DFT results

Pd2Au3 in C2/m, (100) surface, 12.1 Å film by GGA-PBEsol (remark: doubtful) => average DOS within approximately ±0.2 eV of the Fermi level 0.491 states/eV per atom
hexagonal Na3Bi in P63/mmc, (0001) surface, 9.6 Å film by GGA-PBEsol => E_vac − E_CBM 2.7 eV